{"formula": "polar o-Hf0.5Zr0.5O2 with 6.25% of the cations replaced by Er and 1.56% of the O sites left vacant as compensation", "case": "epitaxially strained to the (001) plane of the polar phase at +2% biaxial strain, in its own lowest-energy orientation, single Hf15Zr15Er2O63 SQS", "xc": "LDA", "remark": "not checked against measurements", "shortest pseudocubic lattice parameter [Å]": 4.945, "intermediate pseudo-cubic cell parameter [Å]": 5.111, "longest pseudocubic lattice constant [Å]": 5.310}
{"formula": "amorphous InGaZnO_x (In/Ga/Zn molar ratio 5/1/6)", "case": "Zn atom (bonded to 4 O at 1.94 to 2.12 Å), sample 6, generated by quenching, no defect introduced", "xc": "r²SCAN", "remark": "such values missed their lab check; a learned potential made the glass", "⁶⁷Zn C_Q [MHz]": 19.1, "ηQ": 0.33}
{"formula": "amorphous InGaZnO_x (In/Ga/Zn molar ratio 1/2/1)", "case": "O atom (bonded to 1 In and 2 Ga at 1.83 to 2.13 Å), sample 8, generated by quenching, no defect introduced", "xc": "HSE06 on r2SCAN geometries", "remark": "such values missed their lab check; a learned potential made the glass", "¹⁷O quadrupolar coupling constant C_Q [MHz]": 6.05}
{"formula": "intermetallic CoTi", "sg": "Pm-3m", "case": "migration of the carbon interstitial", "xc": "r2SCAN+rVV10 + harmonic transition-state theory on rescaled r2SCAN geometries and vibrations", "remark": "not checked against measurements; run without spin, though r2SCAN and PBEsol would make the crystal ferromagnetic; the whole cell distorts at a saddle, so it may depend much on the cell's size; reaching this path from the most stable site may cost more", "base-10 logarithm of the diffusivity D (m²/s) at 100 °C": -22.2, "base-10 logarithm of the diffusivity D (m²/s) at 400 °C": -14.7, "base-10 logarithm of the diffusivity D (m²/s) at 800 °C": -11.2, "effective activation energy of diffusivity, −kB d(ln D)/d(1/T), at 400 °C [eV]": 1.25, "log10 of the diffusion pre-exponential factor D0 (m²/s) at 400 °C": -5.3}
{"formula": "Ge(100)-(2×1), with one H on each dimer atom", "case": "N atom (in C6H18N3Ti; bonded to 2 C and Ti; one of 3 alike) of the adsorbed product of the step Ge-H* + Ti(NMe2)4 → Ge-Ti(NMe2)3* + HNMe2, coverage 0.78 per nm²", "xc": "r2SCAN ΔSCF on r2SCAN+rVV10 geometries", "remark": "not checked against measurements; the product may have lower forms", "ΔBE(N 1s) vs. N bonded to 2 C and Ti in Ti(NMe2)4(g) [eV]": 0.07, "initial-state part of the N 1s shift (relative to N bonded to 2 C and Ti in gaseous Ti(NMe2)4) [eV]": 1.42, "final-state (screening) part of the N 1s shift (relative to N bonded to 2 C and Ti in gaseous Ti(NMe2)4) [eV]": -1.35}
{"formula": "the reaction Rh(MeCp)(chd)* → Rh(MeCp)* + chd* on Rh(111) precovered with 7.6 CO per nm²", "case": "1.57 nm² cell, chd: 1,3-cyclohexadiene", "xc": "harmonic transition-state theory on RPBE//rev-vdW-DF2", "remark": "the barrier may be too high, as the path starts above the reactants' lowest state; may be too fast, as any rise to the separated fragments isn't counted; the reactant is unbound in this method, so this means little", "log10(kf/s⁻¹) at 200 °C": -3.6, "log10(kf/s⁻¹) at 300 °C": -0.8, "log10(kf/s⁻¹) at 400 °C": 1.1}
{"formula": "clean (10-10) face of In0.25Ga0.75N", "case": "reaction Ga(CH3)3(g) → Ga(CH3)2* + CH3* (dissociative adsorption; Ga(CH3)2 goes to the N atom and CH3 to the Ga atom) at two bonded surface atoms (bare Ga and bare N), in-plane supercell area 1.39 nm²", "xc": "transition-state theory on RPBE//r2SCAN+rVV10", "remark": "r2SCAN+rVV10 missed its lab check on barriers; a barrierless path may exist; one random arrangement of the alloy; the saddle may be that of another motion", "log10 of the reaction rate per free site in s⁻¹ from the gas at 1 Torr and 1100 °C": 0.4}
{"formula": "amorphous HfO2 on monolayer WSe2", "case": "O atom (bonded to 1 Hf at 1.78 Å; 0.0 Å from the defect's centre; 1.0 Å into the amorphous HfO2 from the interface) at an O dangling bond (backed by one Hf) (charge -1; 1.0 Å into the amorphous HfO2 from the interface) in a stack", "xc": "HSE06 ΔSCF on HSE06+D3(BJ) geometries", "remark": "atoms' shifts narrowly missed their lab check; one small model of the interface", "O 1s CLS vs. mean BE inside defect-free a-HfO2 [eV]": -2.88}
{"formula": "amorphous InGaZnO_x (In/Ga/Zn molar ratio 2/3/1)", "case": "Ga atom (bonded to 4 O at 1.86 to 1.90 Å), sample 3, generated by quenching, no defect introduced", "xc": "HSE06 on r2SCAN geometries", "remark": "such values missed their lab check; a learned potential made the glass", "C_Q(⁷¹Ga) [MHz]": -12.3}
{"formula": "β-Ga2O3", "case": "lithium dopant on a gallium site next to a vacant oxygen site, with the Ga site 4-coordinated by O (⟨d⟩ = 1.84 Å) and the O site 3-coordinated by Ga (⟨d⟩ = 1.91 Å), net spin moment 1 μ_B at q = +1, 0 μ_B at q = 0", "xc": "HISS", "mass-weighted atomic displacement between the relaxed +1 and 0 charge states [amu^½ Å]": 2.59, "largest single-atom relaxation between charge states +1 and 0 [Å]": 0.18}
{"formula": "hexagonal La2O3(0001) hydroxylated to 10.0 OH groups/nm²", "case": "F atom (bonded to 3 La of the surface) of reacted F2 (split into 2 × F (on La)), areal coverage of 0.83 per square nanometer", "xc": "r2SCAN on r2SCAN+rVV10 geometries", "remark": "one of several forms of this termination; the surface is metastable, as it has a lower form; other products may be lower", "Q_Bader of F (ground state) [e]": -0.82}
{"formula": "theta-Al2O3", "sg": "C2/m", "case": "Fe migration by the interstitial mechanism, path: the lowest for long-range travel along one line, charge +3", "xc": "PBEsol", "remark": "a rival form or path lies close; the supercell may bias an open shell's anisotropy; not checked against measurements", "strain derivative of the migration barrier for biaxial strain in the (001) plane (tensile positive) [meV/%]": -23, "change in migration barrier per unit tensile strain, uniaxial stress along [100] [meV/%]": -6}
{"formula": "reaction Hf(CH3O)(MeCp)2* → Hf(MeCp)2* + CH3O* on Hf/N-terminated HfN(100)", "xc": "rev-vdW-DF2", "remark": "this method missed its lab check", "forward activation barrier from the adsorbed reactant [eV]": 1.06}
{"formula": "Ti-site Si at the Σ5 (310)[001] symmetric tilt grain boundary of cubic rock-salt TiN", "case": "1 solute atom per 0.57 nm²", "xc": "RPBE", "remark": "not checked against measurements", "change in Griffith work of interfacial separation per solute atom (Rice-Wang, negative if embrittling), solute at the energetically preferred site on either fracture surface [eV]": -0.77}
{"formula": "α-GaN", "case": "phosphorus dopant on a nitrogen site next to interstitial fluorine, net magnetization 0 μB (q = +3), 1 μB (q = +2), metastable geometry for q = +3", "xc": "HSE06", "remark": "it has rearranged away from the named sites; one charge is never the lowest (negative U)", "trap level Et − Ev (+3/+2) [eV]": 0.19, "trap depth Ec − Et (+3/+2) [eV]": 3.02}
{"formula": "clean silicon (111)-2×2 with adatoms", "case": "band of the rock of GeH3 bonded to Si (mixed with the motion of the slab's own bonds; 4 modes per cell) at the reacting site after the step Ge2H6(g) → GeH3* + GeH3* (at an adatom and the nearest rest atom (bare Si and bare Si)), 1.5 nm² per periodic cell", "xc": "PBEsol", "remark": "not checked against measurements; the product may have lower forms", "IR intensity per cell with the field normal to the surface [km/mol]": 0.6}